When a (110)-oriented slab of NbRh2Al (thickness of about 8 Å, with substitution of the outermost Al by Cd) is calculated with HSE06 (remark: doubtful), the density of states within about 0.2 eV of the Fermi energy is 0.499 states/eV per atom.

We ran PBEsol on rhombohedral BaSrIrGa [R3m] and found that its bulk modulus is 24 GPa.

When triclinic PtAu5Sn6Sb6 [P1] (two solute atoms far from each other) is calculated with HSE06 (remark: doubtful: it includes the strain energy of another functional's geometry), the E_int of the pair (< 0 for attraction) is -0.012 eV.

When tetragonal RhNi4Cu4 [I4/mmm] is calculated with r²SCAN+rVV10, the enthalpy of formation is 0.1 eV per atom.

We ran r2SCAN on zinc at the aluminum position (next to 2 As and 2 Sb) in orthorhombic ordered AlP0.25As0.25Sb0.5 [Amm2] (1/24 substitution) and found that its length of lattice vector a is 4.146 Å, its lattice parameter b is 8.236 Å, its lattice constant c is 11.85 Å, its mean distance between the dopant and its 4 nearest neighbours is 2.531 Å and its change in average atomic volume is -0.233 %.

When a (110)-oriented surface of cubic CsLiSeO4 [F-43m] (8.6-Å-thick slab) is calculated with PBEsol, the valence band maximum below the vacuum level is 6.6 eV.

When a neutral Al vacancy in InAlPAs [I212121] (32-atom cell, from the pure elements) is calculated with PBEsol, the formation energy is 4.3 eV.

When tetragonal ordered In0.5Ga0.5P0.5Sb0.5 [P-4m2] is calculated with HSE06, the computed largest gap near E_F is 0.416 eV and the computed E_gap (HOMO-LUMO) is 0.416 eV.